Computed values

With r2SCAN+rVV10 with HSE06 band edges, we obtain for Mg vacancy in MgZnSe2 (Pmc21) (in the growth that favours it most) a defect formation energy of the +3 charge state for E<sub>F</sub> at the valence band edge of 1.36 eV, a defect formation energy of the +2 charge state for E<sub>F</sub> at the valence band edge of 1.11 eV, a defect formation energy of the 0 charge state for E<sub>F</sub> at the valence band edge of 2.47 eV, a defect formation energy of the -1 charge state for E<sub>F</sub> at the valence band edge of 3.00 eV and a defect formation energy of the -2 charge state for E<sub>F</sub> at the valence band edge of 4.52 eV.
With DFT-HSE06, we obtain for a complex of an Al dopant on a Ga site and F in an interstitial position in InGaZnO<sub>4</sub> (IGZO) (P2/m) (an ordered alloy) (remark: Al_Ga–F_i(+1) can rearrange into a lower defect; Al_Ga–F_i can rearrange into a lower defect; F_i(+1) can rearrange into a lower defect; F_i can rearrange into a lower defect) a binding energy for Al<sub>Ga</sub><sup>×</sup> + F<sub>i</sub><sup>•</sup> ⇌ (Al<sub>Ga</sub>-F<sub>i</sub>)<sup>•</sup> (positive if bound) of 0.21 eV.
Calculations on a S vacancy in PbAgAsS<sub>3</sub> (P2<sub>1</sub>/c) (site 4e at 0.28 0.05 0.16) with DFT-HSE06 yield a (2+/0) thermodynamic transition level above the valence band edge of 0.88 eV and a (2+/0) thermodynamic transition level below the conduction band edge of 1.20 eV.
Calculations on CeS3 (P21/m) with r2SCAN+rVV10 yield a vertical distance between the top and bottom atoms of a layer of 6.00 Å, a bulk interlayer spacing of 8.86 Å and a shortest interlayer contact of 3.64 Å.